Computed values

Compound & System & Functional & Remark & Result \\
\hline
initially bare Pt(111), after adsorbing 11.2 O per nm² & removal of one surface atom as PtO2(g), 0.80 nm² cell & RPBE//r2SCAN+rVV10 & not checked against measurements; a rebuilt layer, which a real surface needn't reach; an upper bound & lowest-energy removal cost among the sites examined, any ligands taken off the surface 1.10 eV \\
Se-site Si in free-standing InSe single layer & - & hybrid DFT (HSE06) & such values missed their lab check & E(−/2−) - E_VBM 2.67 eV; E_CBM - E(−/2−) -0.40 eV; absolute (-1/-2) transition level (vacuum level = 0) -3.77 eV \\